Simulation summary

1. gold tin fluoride AuSnF (C2), 197Au Mössbauer parameters: DFT (r2SCAN) quadrupole splitting (Au) 2.78 mm/s, field gradient Vzz (Au) 26.2 ×10²¹ V/m², field gradient's asymmetry (Au) 0.02